An O atom (bonded to 2 In and 1 Zn; 3.94 Å from the defect) at interstitial H (charge -1; as H on metal; nearest metals Ga at 1.7 Å, Zn at 1.7 Å, Zn at 3.4 Å, In at 3.6 Å and Zn at 3.6 Å) in low-density amorphous InGaZnO4 (4.75 g/cm³) was studied in LAK on r2SCAN geometries (remark: such values missed their lab check; a learned potential made the glass; usually not the lowest form at this charge), where its quadrupole coupling C_Q of ¹⁷O equals 4.20 MHz.